DFT results

Within HSE06, Ag₅BiF₈ [C2/m, monoclinic] is found to have a calculated minimum direct energy gap of 3.314 eV.

MgCdZnWO6 [R3] was studied in HSE06, where its calculated minimum direct energy gap equals 4.441 eV.